First-principles data

MgZnO2 (Pmc21) with Nb on 3.12% of the Mg sites (6.6×10²⁰ cm⁻³), ordered alloy, periodic array of neutral dopants, at the undoped r2SCAN lattice, no spin-orbit coupling by LAK on r2SCAN geometries (remark: the same calculation in HSE06 missed its lab check) -> optical effective mass along a of the undoped host in the rigid-band approximation at the same electron concentration 0.432 m_0, electron optical effective mass along b from the rigid bands of the pristine host at equal carrier density 0.449 m_0, m_opt,∥c (undoped host, RBA, matched electron concentration) 0.442 m_0
Ta (tantalum) [Im-3m], antimony replacing tantalum at the 71-degree mixed (1/2)⟨111⟩ dislocation, Burgers vector b = 1/2⟨111⟩, ξ = ⟨111⟩, glide on (110), linear defect density of 1 per 8.5 Å by r2SCAN on PBEsol geometries (remark: this method missed its lab check) -> Eb to the dislocation, positive if attractive 0.28 eV
(-111) surface of β-ZrF4, ligand transfer F* + GaCl3 → Cl* + GaFCl2, which hands Cl to a top Zr atom (originally bonded to 6 F), in-plane supercell area: 1.80 nm2 by RPBE//r2SCAN+rVV10 (remark: r2SCAN+rVV10 missed its lab check on barriers; a higher saddle may lie on the way; a lower path may exist; the barrier may be largely the molecule's release from another site) -> E(TS) − E(adsorbed state) 0.46 eV, ETS − E_separated reactants 0.87 eV, reverse reaction barrier with the products still adsorbed 0.23 eV, Ea,overall (largest rise from any state to a later one, incl. desorption) 0.87 eV
Si2CN4 (silicon carbodiimide nitride) [Aea2], rhodium dopant on a silicon site (Rh_{Si}) by DFT (r2SCAN) (remark: the spin is unsure) -> Rh site-projected magnetic moment inside the PAW augmentation sphere, defect charge +2 0.18 μ_B, Rh site-projected magnetic moment inside the PAW augmentation sphere, defect charge 0 0.50 μ_B, Rh site-projected magnetic moment inside the PAW augmentation sphere, defect charge -3 1.50 μ_B, Rh site-projected magnetic moment inside the PAW augmentation sphere, defect charge -4 0.86 μ_B
CuAu-I ordered InGaAs2 [P-4m2], Be on Ga's site next to a vacancy of As, an ordered alloy, in its lowest form at each charge by hybrid DFT (HSE06) (remark: not checked against measurements) -> formation energy change ΔE_form at the VBM for defect charge +2 and a +1.5% hydrostatic change in cell volume -80 meV, change in defect formation energy at +2% biaxial strain in the (001) plane for charge state +2, with the Fermi level at the VBM -202 meV, formation enthalpy change of the defect in charge state +2 with uniaxial loading along the tetragonal-cell [100] direction to +1% strain, preferred orientation, Fermi energy at the valence-band edge -34 meV
Cl elimination from adsorbed Al(CH3)2Cl to adsorbed Al(CH3)2 on Al-terminated RuAl(100) carrying 2.5 EtCp/nm², periodic surface cell of 1.61 square nanometres by harmonic transition-state theory on rev-vdW-DF2 (remark: this method missed its lab check on clean surfaces' barriers; the saddle has no imaginary mode on a rigid slab; the layer rearranges into a higher form than its reference, and a lower one may exist; the search may have missed a lower arrangement of the layer; any barrier to entering the layer is left out; may be too fast, as any rise to the separated fragments isn't counted) -> log10(sr) at 300 °C, with sr the reactive sticking coefficient without blocking by the layer -1.8
zinc-blende ZnS(110) with 1 ML of H2S (one per surface Zn), one-third dissociated into SH and H, band of the S-H stretch of hydrogen-bonded SH2 bonded to Zn (the lower in wavenumber of 2 such; one mode per cell) at the reacting site before the step S-H* + MoO2Cl2 → S-MoO2Cl* + HCl, slab model with a cell area of 1.2 nm² by rev-vdW-DF2 -> band position (harmonic approximation) 2106 cm-1
H interstitial near the interface between HfO2/SiO2 and Si0.75Ge0.25(001) strained to Si, a-SiO2 region, 1.3 Å from interface 1 (top face of Si0.75Ge0.25(001) facing SiO2), 1×Si at q = +1, 1×Si at q = -1 by HISS (remark: one site in one model; its rebonding leaves an atom further out short of a bond; not converged with the cell's size; the same calculation in HSE06 missed its lab check) -> ε(+1/-1) − E_VBM, Si0.75Ge0.25 0.09 eV